First-principles data

At the RPBE//rev-vdW-DF2 level, Sc(Me-amd)3 adsorbed on Al/Sc-terminated Al3Sc(111) precovered with 3.4 C2H5 per nm² (2.03 nm² cell, Me-amd: N,N'-dimethylacetamidinate) (remark: the same calculation in rev-vdW-DF2 missed its lab check on clean surfaces) shows a surface binding energy of the adsorbate, Eb (negative if bound) of 2.59 eV and a change in adsorption energy relative to the clean surface (positive = weaker binding) of 2.35 eV.
At the DFT (r2SCAN) level, a Zn atom (neighbours O at 1.98, 1.98 and 2.05 Å; H at 1.63 Å; nearest metal In at 3.16 Å; 1.63 Å from the defect) at an O vacancy holding two H (charge +2; as one H on metal and a hydroxyl; the missing O was bonded to 2 In and 1 Zn; nearest metals Zn at 1.9 Å, In at 2.3 Å, In at 2.5 Å, Zn at 2.7 Å and In at 3.4 Å) in amorphous In-Zn oxide (In:Zn = 5:1) (remark: such values missed their lab check; a learned potential made the glass; the sign means little, as η is near 1) shows a ⁶⁷Zn quadrupole coupling C_Q (eQV_zz/h) of 11.1 MHz and an EFG asymmetry parameter η of 0.97.
According to r2SCAN+rVV10 on rev-vdW-DF2 geometries, an ordered monolayer of the amine C18H39N (R-NH2 → RNH2*, R = octadecyl) on bare (0001)-oriented rhenium surface (5.08 molecules per nm², 1 per cell) (remark: this kind of calculation missed its lab check; such changes were mostly too negative) has a work function shift relative to the uncoated surface of -3.22 eV.
At the optB88-vdW//rev-vdW-DF2 level, the reaction Cu(hfac)(cod)(g) + 3 [Al(CH3)2Cl]2(g) → CuAl2(s) + Al(hfac)(CH3)2(g) + 3 Al(CH3)Cl2(g) + cod(g) + 7/3 CH3CCH(g) + 35/6 H2(g) (cod: 1,5-cyclooctadiene, hfac: hexafluoroacetylacetonate) (remark: this method missed its lab check, putting depositions too far uphill) shows a reaction energy (electronic) of 8.93 eV, a reaction free energy ΔG(T = 200 °C, pi = 1 bar for each gas) of 1.94 eV, a reaction free energy ΔG(T = 300 °C, pi = 1 bar for each gas) of 0.74 eV and a reaction free energy ΔG(T = 400 °C, pi = 1 bar for each gas) of -0.46 eV.
At the hybrid DFT (HSE06) level, the Zn-Cl pair (Zn(Al)–Cl(O)) in alpha-Al2O3 (space group R-3c, rhombohedral) (charge +1, spin 1/2, about C1 symmetry, nucleus: O with 4 Al at 1.88 to 2.05 Å, 2.39 Å from the atom with the most spin) shows an a_iso(¹⁷O) of -28.8 MHz, an anisotropic part b of the ¹⁷O hyperfine interaction (A∥ = a_iso + 2b) of -31.2 MHz, an oxygen-17 quadrupole coupling constant (QCC) of -1.34 MHz, an EFG asymmetry parameter η of 0.86, a spin density integrated over the atom's Voronoi cell of 0.180 electrons and a s contribution to the site's PAW-sphere spin magnetisation of 0.005 electrons.
At the LAK on r2SCAN geometries level, an In atom (bonded to 5 O at 2.11 to 2.18 Å) in a-InGaO (In:Ga = 1:1) (defect-free, quenched sample 5) (remark: such values missed their lab check, which had only other elements; a learned potential made the glass) shows a ¹¹⁵In quadrupolar coupling constant C_Q of 202 MHz.
According to G0W0@ωB97X-D3(BJ)//ωB97X-D3(BJ), gaseous La(OAc)3 (name: tris(acetato)lanthanum) (remark: not checked against measurements) has a binding energy of occupied level 1 counted down from the HOMO, degenerate levels counted once of 10.7 eV, a binding energy of occupied level 2 counted down from the HOMO, degenerate levels counted once of 11.1 eV, a binding energy of occupied level 3 counted down from the HOMO, degenerate levels counted once of 11.4 eV, a binding energy of occupied level 4 counted down from the HOMO, degenerate levels counted once of 13.8 eV, a binding energy of occupied level 5 counted down from the HOMO, degenerate levels counted once of 14.5 eV and a binding energy of occupied level 6 counted down from the HOMO, degenerate levels counted once of 15.9 eV.
According to scalar-relativistic PBE0, a free pair of neutral technetium and rhenium atoms (lowest electronic state found, classical scattering by the repulsive part of the potential, by centre-of-mass energy) (remark: not checked against measurements) has a transport cross section at 100 eV of 4.69 Å², a transport cross section at 300 eV of 3.22 Å², a transport cross section at 1000 eV of 1.94 Å² and a transport cross section at 3000 eV of 1.09 Å².
According to PBEsol ΔSCF on HSE06 geometries, an Al atom (bonded to 4 O at 1.78 to 1.86 Å and 1 Cl at 2.49 Å; bonded to the added Cl; at the interface) at an O vacancy with added 2 Cl (charge +2; 1.2 Å into the amorphous InGaZnO4 from the interface) in a stack of amorphous Al2O3 on an amorphous InGaZnO4 substrate (remark: atoms' shifts narrowly missed their lab check; one small model of the interface; includes a wider rearrangement of the stack; the frozen core made Al's shifts 12% off in test molecules) has an Al 2p binding energy shift relative to the average inside the defect-free amorphous Al2O3 of 0.69 eV, an initial-state contribution to the Al 2p core-level shift relative to the mean line position inside defect-free amorphous Al2O3 of 0.91 eV and a core-hole screening part of the aluminum 2p XPS peak shift from the mean position inside the defect-free amorphous Al2O3 layer of -0.22 eV.
At the RPBE ΔSCF on r2SCAN+rVV10 geometries level, a surface N atom (bonded to H and Ti, and to N of the adsorbate; 1.1 Å above the adsorbate-free surface's top heavy atom) beside adsorbed atomic N on TiN(111) slab capped by a complete layer of NH in place of the next N plane (coverage 1.08 per nm²) (remark: its lab check passed, but had no case like this; an idealized termination; a bond of the surface opens) shows a N 1s binding energy (referenced to the Fermi level, calibrated to one measured line) of 397.68 eV and a N 1s binding energy shift relative to the substrate peak of 0.46 eV.
At the DFT (r2SCAN) level, the F-F pair (F(i)–F(i)) in hexagonal GaN (charge -1, Cs symmetry, atom: the defect's F with the longer distance to its nearest Ga, with 3 Ga and 1 N as neighbours) shows a highest single-atom vibrational wavenumber with all other atoms frozen of 484 1/cm, an Einstein wavenumber along the intermediate principal axis (all other atoms fixed) of 363 1/cm and a lowest principal Einstein frequency of the atom with the rest of the lattice held fixed of 303 1/cm.
According to HSE06 ΔSCF on r2SCAN+rVV10 geometries, a Cl atom (bonded to Si, and to Si of the surface; Cl-Si 2.34 Å, Cl-surface Si 2.24 Å) of intact adsorbed SiHCl3 on clean (0001) surface of β-Si3N4 (coverage 0.67 per nm²) (remark: its lab check passed, but had no case like this; the surface is metastable, as it has a lower form; at best metastable, as a reacted form is lower) has a Cl 2p3/2 binding energy (referenced to the vacuum level of the adsorbate-free surface, calibrated to one measured line) of 205.97 eV.
According to PBE0-D3(BJ) on r2SCAN+rVV10 geometries, one triplet O2 molecule in glassy HfO2 (remark: not checked against measurements; a learned potential made the glass; the search can miss sites where the gas takes an electron or reacts; in some cells the gas is partly an ion, which semilocal DFT favours, or some of the gas's spin passes to the glass) has an E_sol (most stable site, vs. free gas, < 0 if bound, median of 5 cells) of 1.61 eV.
At the HSE06 ΔSCF on r2SCAN+rVV10 geometries level, an I atom (bonded to C, and to Zr of the surface) of intact adsorbed EtI on hydroxylated m-ZrO2(-111) at a bridging OH coverage of 4.5 nm⁻² (coverage 0.75 per nm²) (remark: its lab check passed, but had no case like this) shows an I 3d5/2 binding energy (referenced to the vacuum level of the adsorbate-free surface, calibrated to one measured line) of 625.74 eV.
At the r2SCAN+rVV10 level, the reaction Sr* + 2 F* + 2 CH3OH(g) → Sr vacancy + Sr(OCH3)2(g) + 2 HF(g) at a top Sr atom (originally bonded to 7 F) on SrF2(111) (1.29 nm² cell) (remark: this method missed its lab check on which materials etch) shows an overall reaction energy per atom removed of 8.21 eV.
According to RPBE//rev-vdW-DF2, Ni(CH3CH(CH3)NCHCHNC(CH3)CH3)(iPr-dad) adsorbed on Ni/Si-terminated NiSi(111) precovered with 13.0 Si per nm² (1.54 nm² cell, iPr-dad: 1,4-diisopropyl-1,4-diazabutadiene) (remark: the same calculation in rev-vdW-DF2 missed its lab check on clean surfaces; the surface itself rearranges; the search may have missed a lower arrangement of the layer; the clean surface was searched harder than the layer) has a change in adsorption energy relative to the clean surface (positive = weaker binding) of 1.14 eV.
According to HSE06 on r2SCAN geometries, an O atom (neighbours Zn at 1.94 Å (which has 4 O), Zn at 1.99 Å (4 O), Zn at 2.10 Å (5 O), In at 2.15 Å (6 O); 3.1 Å from the defect) at an O vacancy (charge +2; the missing O was bonded to 4 Zn; nearest metals Zn at 2.2 Å, Zn at 2.2 Å, Zn at 2.3 Å, Zn at 2.6 Å and In at 2.9 Å) in a-InZnO (In:Zn = 1:5) (remark: such values missed their lab check; a learned potential made the glass) has a ¹⁷O quadrupole coupling C_Q (eQV_zz/h) of 2.39 MHz and an EFG asymmetry parameter η of 0.57.
At the r2SCAN+rVV10 level, a 5-atom Mn nanocluster on the clean (10-10) face of wurtzite-type ZnO (lowest form found, unreacted with the surface) (remark: this method missed its lab check; rests on an intact structure that is metastable against reacting with the surface; the flat form isn't level) shows an energy cost of dividing into two surface-bound clusters with 3 and 2 atoms of 0.21 eV.
At the r2SCAN+rVV10 level, a near-interface Si dangling bond with three Si back-bonds at HfO2/Si(001) (0.7 Å into the Si from interface 2, the lower (001) face of Si against HfO2, total charge 0, reaction: Si-F + H2O → Si-OH + HF) (remark: one path at one site in one model; an end point may not be fully relaxed; the path dips below its end; not checked against measurements) shows an E_final − [E(isolated neutral passivated site) + E(H2O, gas)] of -0.73 eV.
According to RPBE//r2SCAN+rVV10, the reaction 1/2 O2(g) → O(surface) on InP(110) slab, initially bare, with O surface coverage of 12.2 atoms per square nanometre (1.47 nm² cell) (remark: r2SCAN+rVV10 missed its lab check on metals; a rebuilt layer, which a real surface needn't reach) has a cumulative average reaction energy up to this coverage, starting from zero of -2.60 eV and a ΔEr averaged over the coverage interval starting at 8.2 nm⁻² and ending at this coverage of -2.52 eV.
At the r2SCAN molecular dynamics level, the recoil ejection of Cl from the surface of Mo(110), with half a layer of O in threefold hollows (2×1), then modified (added Cl: 3.6 per nm²) (kick along the outward normal to the Cl atom, which has 3 Cl-Mo bonds to the surface and is outermost, 1.12 nm² cell at 0 K, one trajectory after a recoil of 4.289 eV) shows an instantaneous Ek of Cl in the surface-normal direction at 10.69 fs of 3.61 eV, an instantaneous Ek of Cl in the surface-normal direction at 23.83 fs of 2.47 eV, an instantaneous Ek of Cl in the surface-normal direction at 40.06 fs of 1.54 eV, an instantaneous Ek of Cl in the surface-normal direction at 58.06 fs of 1.00 eV and an instantaneous Ek of Cl in the surface-normal direction at 82.06 fs of 0.71 eV.
At the RPBE ΔSCF on r2SCAN+rVV10 geometries level, a surface Ti atom (bonded to H and 8 Si, and to Si of the adsorbate; level with the adsorbate-free surface's top heavy atom) beside intact adsorbed SiH2 on bare C54-TiSi2(001) (coverage 0.64 per nm²) (remark: its lab check passed, but had no case like this; the thin slab distorts; the surface is metastable, as it has a lower form) shows a Ti 2p3/2 binding energy shift relative to the substrate peak of 0.38 eV.
At the binary-encounter-Bethe (BEB) theory on G0W0 levels//ωB97X-D3(BJ) level, gaseous Pt(OAc)2 (name: bis(acetato)platinum) (remark: not checked against measurements) shows a Maxwellian electron-impact ionization rate coefficient at Te = 2 eV of 6e-16 m³/s, a Maxwellian electron-impact ionization rate coefficient at Te = 3 eV of 4.5e-15 m³/s, a Maxwellian electron-impact ionization rate coefficient at Te = 5 eV of 2.8e-14 m³/s and a Maxwellian electron-impact ionization rate coefficient at Te = 10 eV of 1.5e-13 m³/s.
According to harmonic transition-state theory on optB88-vdW//rev-vdW-DF2, the surface reaction HCOOH* → CHOH* + O* over Ir(111) in the presence of 3.1 adsorbed acac groups per nm² (1.61 nm² cell, acac: acetylacetonate) (remark: the same calculation in rev-vdW-DF2 missed its lab check on clean surfaces' barriers; the layer has a lower arrangement that the search missed; counts from the reactant's rearranged layer; the top may be too high, as its layer is in a higher form than the reactant's; the search may have missed a lower arrangement of the layer) has a log10(reaction probability per collision from the gas) at 300 °C, site blocking by the layer ignored of -15.1.
At the r2SCAN on HSE06 geometries level, the Y-Sr pair (Y(Hf)–Sr(Hf)) in HfZrO4 (space group Pc, monoclinic) (polar orthorhombic phase, Hf and Zr in alternate (001) planes, charge 0, spin 1/2, about C1 symmetry, nucleus: Zr with 7 O at 2.06 to 2.23 Å, 2.13 Å from the atom with the most spin) (remark: a lower, rearranged state exists) shows a ⁹¹Zr nuclear quadrupole coupling constant (NQCC) of 30.7 MHz and a spin density integrated over the atom's Voronoi cell of -0.020 electrons.
According to HSE06 on r2SCAN geometries, a hydroxyl's H at interstitial H (charge -1; with two electrons trapped on metals) in amorphous InGaZnO4 of low density (4.75 g/cm³) (remark: such values missed their lab check, which had only other elements; a learned potential made the glass; some sites may ionize in a larger cell; some sites aren't minima in HSE06; some sites include a lasting rearrangement of the glass; most sites are probably less stable than at charge +1) has a ²H quadrupole coupling e²qQ/h (C_Q), average magnitude over 34 sites of 0.258 MHz, a ²H C_Q magnitude (min. of 34 sites) of 0.161 MHz, a highest absolute value of C_Q(²H) across 34 sites of 0.321 MHz and a 1σ spread in the magnitude of C_Q(²H) across 34 sites of 0.048 MHz.
At the hybrid DFT (HSE06) level, Ge on Si's site next to interstitial K in alpha-quartz SiO2 (space group P3221) (charge 0, spin 1/2, about C1 symmetry, nucleus: O with 1 Si at 1.59 Å and 1 Ge at 1.84 Å, 1.84 Å from the atom with the most spin) (remark: this charge is never the stable one) shows an a_iso(¹⁷O) of -135 MHz, an anisotropic part b of the ¹⁷O hyperfine interaction (A∥ = a_iso + 2b) of -27.7 MHz, an oxygen-17 quadrupole coupling constant (QCC) of -4.29 MHz, an EFG asymmetry parameter η of 0.83, a spin density integrated over the atom's Voronoi cell of 0.170 electrons and a s contribution to the site's PAW-sphere spin magnetisation of 0.016 electrons.
At the hybrid DFT (HSE06) level, aluminum vacancy near the Al2O3/Al0.25Ga0.75N(0001) interface (0.8 Å into the Al0.25Ga0.75N from interface 1, the Ga face, (0001), of Al0.25Ga0.75N against Al2O3, at a site bonded to 3 N + 1 O, Fermi level at the VBM of Al0.25Ga0.75N, against fcc Al) (remark: one site in one model; a hybrid's energy for a metal is a doubtful reference; not checked against measurements) shows an E_f (q = -1) of 10.67 eV, an E_f (q = -2) of 12.53 eV and an E_f (q = -3) of 14.91 eV.
According to RPBE//rev-vdW-DF2, the reaction Ni(CH2CHCH2)2* → Ni(CH2CHCH2)(CH2CCH2)* + H* on Ni-terminated δ-Ni2Si(100) (axes b < a < c) precovered with 7.6 H per nm² (1.05 nm² cell) (remark: the layer rearranges into a higher form than its reference, and a lower one may exist; the barrier may be too low, as DFT didn't follow the whole path; it binds differently on the clean surface) has a transition-state energy relative to that on the clean surface, both referenced to the gas phase of 0.64 eV.
At the harmonic transition-state theory on RPBE//rev-vdW-DF2 level, the Ru(dmbd)(CO)3* → Ru(CH3C(CH)C(CH2)CH3)(CO)3* + H* step on a ruthenium(10-15) surface precovered with 5.9 CO per nm² (1.69 nm² cell, dmbd: 2,3-dimethylbutadiene) (remark: any barrier to entering the layer is left out; may be too fast, as any rise to the separated fragments isn't counted) shows a log10(reaction probability per collision from the gas) at 300 °C, site blocking by the layer ignored of -9.6.
At the DFT (r2SCAN) level, fcc Rh Σ11 (113)[1-10] symmetric tilt grain boundary containing Zr solute (one solute atom per 0.84 nm²) (remark: not checked against measurements) shows a FS segregation energy with the solute in its most stable site on either fracture surface, substitutional site in bulk Rh as zero (negative = bound) of -0.52 eV.
At the r2SCAN + T-matrix and Boltzmann transport level, a B interstitial (B(i)) in zinc blende GaP (charge +1, no free-carrier scattering, 1e20 defects/cm³) (remark: this method missed its lab check on dopants that give free carriers; the defect's scattering is probably a little low) shows a ⟨τph-def⁻¹⟩ at 0.5 THz of 0.097 ns⁻¹, a ⟨τph-def⁻¹⟩ at 1 THz of 2.6 ns⁻¹, a ⟨τph-def⁻¹⟩ at 1.5 THz of 90 ns⁻¹, a ⟨τph-def⁻¹⟩ at 2 THz of 80 ns⁻¹ and a ⟨τph-def⁻¹⟩ at 3 THz of 68 ns⁻¹.